{"formula": "hexagonal gallium nitride", "case": "silicon–fluorine complex (Si_Ga–F_i), defect charge 0, Cs point symmetry", "xc": "RPBE at r2SCAN's lattice", "remark": "further local modes may be missing", "F-Si bond distance at the defect site [Å]": 1.810}
{"formula": "β-Si3N4 (0001) surface without adsorbates", "case": "F atom (bonded to Si of the surface; one of 2 alike) of reacted XeF2 (split into Xe (on Si) and 2 × F (on Si)), coverage = 0.67/nm2", "xc": "r2SCAN+rVV10", "remark": "the surface is metastable, as it has a lower form; other products may be lower", "F(adsorbate)-Si(surface) bond distance [Å]": 1.57, "Δz above the uppermost heavy atom of the adsorbate-free surface [Å]": 1.1}